Computed values

When V_O near the a-SiO2/a-InGaZnO4 interface, model 2 (2.1 Å into the amorphous InGaZnO4 from interface 2, total charge 0, reaction: the O vacancy + H2 → 2 H on its cations) is calculated with r²SCAN + harmonic transition-state theory (remark: one path at one site in one model; the H2 is bound to the site; only H's modes are counted, with one too many at the saddle; no tunnelling; not checked against measurements), the kH/kD for the reverse reaction at 125 °C is 1.2 and the kH/kD for the reverse reaction at 400 °C is 1.0.